Calculated properties

- amorphous InGaZnO4, O atom (bonded to 1 In, 1 Ga and 1 Zn; 2.63 Å from the defect) at interstitial H (charge -1; as a hydroxyl; nearest metals In at 2.6 Å, Zn at 2.6 Å, Ga at 2.7 Å, In at 2.7 Å and In at 2.7 Å): r2SCAN (remark: such values missed their lab check; a learned potential made the glass; metals trap two of the electrons, and in HSE06 such forms are almost never as stable as charge +1; the sign means little, as η is near 1) ¹⁷O quadrupolar coupling constant C_Q -3.34 MHz, asymmetry parameter η of the electric field gradient tensor 0.96
- amorphous In-Zn oxide (In:Zn = 1:3), O atom (bonded to 3 Zn at 1.86 to 1.95 Å), defect-free, quenched sample 1: r2SCAN (remark: such values missed their lab check; a learned potential made the glass) ¹⁷O quadrupolar coupling constant C_Q 2.87 MHz, asymmetry parameter η of the electric field gradient tensor 0.39
- amorphous In-Ga-Zn oxide (In:Ga:Zn = 4:1:1), O atom (bonded to 4 In; 3.18 Å from the defect) at an O vacancy holding one H (charge +1; as H on metal; the missing O was bonded to 3 In and 1 Zn; nearest metals Zn at 1.9 Å, In at 2.1 Å, In at 2.2 Å, In at 2.4 Å and In at 3.6 Å): r2SCAN (remark: such values missed their lab check; a learned potential made the glass) ¹⁷O quadrupolar coupling constant C_Q -1.18 MHz, asymmetry parameter η of the electric field gradient tensor 0.69
- amorphous In-Ga-Zn oxide (In:Ga:Zn = 2:2:1), O atom (bonded to 2 In and 1 Ga at 1.93 to 2.14 Å), defect-free, quenched sample 4: r2SCAN (remark: such values missed their lab check; a learned potential made the glass) ¹⁷O quadrupolar coupling constant C_Q 5.01 MHz, asymmetry parameter η of the electric field gradient tensor 0.43
- amorphous In-Ga-Zn oxide (In:Ga:Zn = 1:3:2), O atom (bonded to 1 Ga and 3 Zn; 3.46 Å from the defect) at interstitial H (charge -1; as a hydroxyl; nearest metals Zn at 2.3 Å, Ga at 2.4 Å, Ga at 2.4 Å, In at 2.8 Å and In at 3.2 Å): LAK on r2SCAN geometries (remark: such values missed their lab check; a learned potential made the glass; metals trap two of the electrons, and in HSE06 such forms are almost never as stable as charge +1; includes a lasting rearrangement of the glass) ¹⁷O quadrupolar coupling constant C_Q -2.54 MHz
- amorphous indium gallium zinc oxide with an atomic ratio of In:Ga:Zn = 2:1:1, O atom (bonded to 1 In, 1 Ga and 1 Zn at 1.83 to 2.08 Å) (the lower in coupling of 2 such), non-defective cell, melt-quench realization 5: LAK on r2SCAN geometries (remark: such values missed their lab check; a learned potential made the glass) ¹⁷O quadrupolar coupling constant C_Q 4.94 MHz
- amorphous In-Ga-Zn oxide (In:Ga:Zn = 5:1:3), O atom (bonded to 2 In and 1 Ga; 3.73 Å from the defect) at interstitial H (charge -1; as a hydroxyl; nearest metals Zn at 2.6 Å, In at 2.8 Å, In at 2.9 Å, In at 3.1 Å and In at 3.1 Å): r2SCAN (remark: such values missed their lab check; a learned potential made the glass; metals trap two of the electrons, and in HSE06 such forms are almost never as stable as charge +1; includes a lasting rearrangement of the glass) ¹⁷O quadrupolar coupling constant C_Q 4.27 MHz, asymmetry parameter η of the electric field gradient tensor 0.61
- amorphous indium gallium zinc oxide with an atomic ratio of In:Ga:Zn = 1:1:2, O atom (bonded to 1 In and 3 Zn; 2.68 Å from the defect) at interstitial H (charge -1; as H on metal; nearest metals Ga at 1.6 Å, Zn at 2.1 Å, Zn at 3.0 Å, In at 3.2 Å and Zn at 3.3 Å): r2SCAN (remark: such values missed their lab check; a learned potential made the glass; usually not the lowest form at this charge; includes a lasting rearrangement of the glass) ¹⁷O quadrupolar coupling constant C_Q 3.72 MHz, asymmetry parameter η of the electric field gradient tensor 0.57